At the DD-PBE0 on HSE06 geometries level, the $\mathrm{Cr_{Si}}$ defect in alpha-quartz silicon dioxide (charge 0, spin 1, about C2 symmetry, nucleus: Cr with 4 O at 1.74 Å, part of the defect and with the most spin) (remark: not checked against measurements) shows a ⁵³Cr quadrupolar coupling constant C$_Q$ of 2.37 MHz.
At the optB88-vdW//rev-vdW-DF2 level, the reaction Rh(acac)(cod)* + O* → Rh(cyclo[CH2CH2CHCHCH2CHCHCH])(acac)* + OH* on Rh(211) (acac: acetylacetonate, cod: 1,5-cyclooctadiene) (remark: this method puts whole depositions too far uphill) shows a Δ$_r$E for separately adsorbed species of -1.37 eV.
At the r²SCAN + transition-state theory with r²SCAN vibrations level, interstitial Ca in Al4Ca [I4/mmm] (remark: this method missed its lab check on diffusion in compounds; a lower path may exist) shows a log10 of the basal-plane defect diffusion coefficient in cm²/s at 300 °C of -12.5.
According to harmonic transition-state theory on RPBE//rev-vdW-DF2, *HCN → *CN + *H on the Ni/Si-terminated NiSi(111) facet has a log10(k$_f$/s⁻¹) at 200 °C of -0.9, a log10(k$_f$/s⁻¹) at 300 °C of 1.7, a log10(k$_f$/s⁻¹) at 400 °C of 3.5, a log10(k$_{rev}$/s⁻¹) at 300 °C, per site at unit coverages of -0.1 and a base-10 logarithm of the reactive sticking coefficient at 300 °C of -4.6.
According to r²SCAN+rVV10//rev-vdW-DF2, the CH$_2$CHCH* + O* → CH$_2$CHC* + OH* step on the (0001) surface of Ru (remark: not checked against measurements) has a Δ$_r$E for separately adsorbed species of 0.41 eV.
At the GGA-PBEsol level, vacancy-compensated Ba-doped Pca2₁ HfO$_2$, Ba on 3.12% of cation sites and vacancies on 1.56% of O sites (biaxially strained (-2%) (111) film, one Hf$_{31}$BaO$_{63}$ special quasi-random supercell, monodomain state, direction 1 the long axis and direction 3 the polar axis, with P measured from fluorite) (remark: not checked against measurements) shows an effective piezoelectric coefficient d$_{33}$,f of a clamped film along the film normal of -3.33 pm/V.
According to r²SCAN, a freestanding 0.75-nm-thick (110)-oriented thin film of titanium mononitride [Fm$\bar{3}$m] (5 ML thick) has a Fermi-level DOS per atom of 0.471 states/(eV atom).
According to transition-state theory on HSE06-D3(BJ)//r²SCAN+rVV10, the reaction [C2H5O]* + Hf(NMe2)4 → NMe2* + [C2H5O]Hf(NMe2)3 (Hf(NMe2)4 = tetrakis(dimethylamido)hafnium) at a full inhibitor layer of ethanol (bound by EtOH + OH* → C2H5O* + H2O; 4.5 per nm²), less one molecule per cell, on hydroxylated m-ZrO$_2$($\bar{1}$11) with 4.5 × 10¹⁴ bridging OH/cm² (cell footprint 1.33 nm², gas pressure set to 10 Pa) (remark: not checked against measurements; a higher saddle may lie on the way; no saddle was found; the products lie above the transition state; with estimated vibrations) has a log10 of net reaction events per site per second at 150 °C, disregarding competing reactions of -19.8, a log10 of net reaction events per site per second at 250 °C, disregarding competing reactions of -15.4 and a log10 of net reaction events per site per second at 350 °C, disregarding competing reactions of -12.5.